Crystal; Symmetry; System; Functional; Remark; Result
FeCuO3; R-3; (0001) surface, 13.6 Å film; PBEsol; not the ground state; vacuum work function 5.3 eV
WMo₂S₃Te₃; Cm; 2D sheet, number of layers: 1; HSE06+D3(BJ); -; conduction-band effective mass 0.53 m_0
Sc₃ZnN; Cmcm; -; r2SCAN; -; mean atomic volume 17 Å^3/atom
Mg₃MoN₃ (001) surface; Cmcm; 11.1 Å thick film; HSE06; -; calculated band gap 0.0 eV
PuPd2Si2; Fmmm; -; PBEsol; -; "unit-cell edge length a 5.689 Å; lattice constant b 5.693 Å; lattice constant c 10.24 Å"
nickel trifluoride; -; (112̄0) surface slab, ca. 10 Å thick, outermost fluorine exchanged for hydrogen; PBEsol; -; highest spin magnetic moment among all atomic sites 0.862 Bohr magnetons
TiIrZnGa; F-43m; (110) surface, 10.8 Å film; PBEsol; -; surface energy γ 1.7 J m-2
La₈Sn₅Te; I4̄; V_La⁰ (site 1 of 2), 28-site supercell; r²SCAN+SOC; -; density of states N(E) averaged over approximately EF ± 0.4 eV 0.608 states/eV per atom
Ni₃AsS; -; (010) surface slab, thickness ≈ 13 Å, indices referred to the ordered cell, Se substituted for the outermost S; r2SCAN; -; density of states N(E) averaged over approximately EF ± 0.2 eV 0.722 states/eV per atom
rock-salt yttrium antimonide (001) surface; -; 15.3 Å thick film; PBEsol; -; density of states N(E) averaged over approximately EF ± 0.2 eV 0.131 states/eV per atom
SrAg₂GaSi; -; (100) surface slab, ~9 Å thick, indexed on the ordered crystal's axes; PBEsol; -; vacuum work function 3.6 eV
Ga₃Al₅N₇As; Cm; V_Ga⁰ (site 1 of 3), 32-atom cell, μi = μi(pure element); HSE06; doubtful: it includes the strain energy of another functional's geometry; formation energy E_f 1.9 eV
ruthenium monosulfide; P4/nmm; 2D sheet, number of layers: 4; LDA; -; vacuum work function 5.0 eV
chalcopyrite cadmium tin arsenide; -; In_Sn, 1 of 8 replaced; r2SCAN; doubtful; "total spin moment ms of the cell 0.244 Bohr magnetons; highest spin magnetic moment among all atomic sites 0.023 Bohr magnetons"
Y₃VO₆; R3̄; -; BEEF-vdW; -; highest spin magnetic moment among all atomic sites 1.858 Bohr magnetons
orthorhombic platinum silicide; Pnma; Pd_Pt, with 12.5% palladium; PBEsol; -; "unit-cell edge length a 5.571 Å; lattice constant b 3.597 Å; lattice constant c 5.926 Å; avg. dopant–NN distance (10 neighbors) 2.654 Å; lattice volume change on a per-atom basis -0.323 %"